formula & case & method & remark & result \\
\hline
zirconium disilicide/silicon(001) stack, with S segregation & - & r²SCAN with HSE06 band edges & this method failed its lab check & Schottky barrier to the conduction band 0.40 eV; Schottky barrier to the valence band 0.72 eV \\
Al substituting for Ge at the NiGe(001)/Ge(001) interface & 1.03×10¹⁴ per cm² & HSE06 & the Fermi level reaches a band edge; this method puts another site lower; an idealized interface; the same calculation in r2SCAN failed its lab check & Φ$_{Bn}$ 0.72 eV; Schottky barrier height for holes 0.02 eV \\
Sc3Si5 on AlGaN2(10-10) & - & r²SCAN with HSE06 band edges & this method failed its lab check & Schottky barrier to the conduction band 1.07 eV; Schottky barrier to the valence band 3.12 eV \\
SrAg$_{5}$(0001) contact to copper cadmium germanium selenide (103) & - & r²SCAN+rVV10 with HSE06 band edges & this method failed a lab check: a barrier's change between two metals on one substrate & Schottky barrier to the conduction band 0.24 eV; Schottky barrier to the valence band 0.58 eV \\
molybdenum monocarbide (11$\bar{2}$0) contact to calcium metaniobate (100) & - & r²SCAN+rVV10 with HSE06 band edges & this method failed a lab check: a barrier's change between two metals on one substrate & Schottky barrier to the conduction band 1.22 eV; Schottky barrier to the valence band 4.06 eV \\
ErBi on SiGe(001) & - & r²SCAN with HSE06 band edges & this method failed its lab check; 4f levels left out & Schottky barrier to the conduction band 0.33 eV; Schottky barrier to the valence band 0.71 eV \\
C$_{49}$-TiSi$_{2}$/silicon(110) stack, with Se segregation & - & r²SCAN with HSE06 band edges & this method failed its lab check & Schottky barrier to the conduction band 0.36 eV; Schottky barrier to the valence band 0.76 eV \\
NbIr$_{3}$/Ga$_{2}$AsP(110) stack & - & r²SCAN with HSE06 band edges & this method failed its lab check & Schottky barrier to the conduction band 1.10 eV; Schottky barrier to the valence band 0.71 eV \\
amorphous B0.9Hf0.1O1.55 on GaN & - & r²SCAN with hybrid band edges & a learned potential made the glass; this method failed a lab check: barrier for electrons & conduction-band offset ΔE$_{c}$ (B$_{0.9}$Hf$_{0.1}$O$_{1.55}$ relative to GaN) 4.372 eV \\
zirconium dodecaboride (100) contact to Cs$_{2}$Se$_{3}$(010) & - & r²SCAN+rVV10 with HSE06 band edges & this method failed a lab check: a barrier's change between two metals on one substrate & Schottky barrier to the conduction band 0.29 eV; Schottky barrier to the valence band 1.35 eV \\
MoIr3 on SiGe(001) & - & r²SCAN with HSE06 band edges & this method failed its lab check & Schottky barrier to the conduction band 0.79 eV; Schottky barrier to the valence band 0.24 eV \\
nickel monosilicide/silicon(001) stack, with Se segregation & - & r²SCAN with HSE06 band edges & this method failed its lab check & Schottky barrier to the conduction band 0.33 eV; Schottky barrier to the valence band 0.79 eV \\
cobalt monophosphide/β-Ga$_{2}$O$_{3}$(100) stack & - & r²SCAN with HSE06 band edges & this method failed its lab check & Schottky barrier to the conduction band 0.43 eV; Schottky barrier to the valence band 3.76 eV \\
barium/aluminum nitride (0001) stack & - & r²SCAN with HSE06 band edges & this method failed its lab check & Schottky barrier to the conduction band 1.92 eV; Schottky barrier to the valence band 3.69 eV \\
Nb$_{4}$N$_{5}$/silicon(111) stack & - & r²SCAN with HSE06 band edges & this method failed its lab check & Schottky barrier to the conduction band 0.52 eV; Schottky barrier to the valence band 0.60 eV \\
antimony(01$\bar{1}$5) contact to lanthanum disilicate (100) & - & r²SCAN+rVV10 with HSE06 band edges & this method failed a lab check: a barrier's change between two metals on one substrate & Schottky barrier to the conduction band 4.62 eV; Schottky barrier to the valence band 2.33 eV \\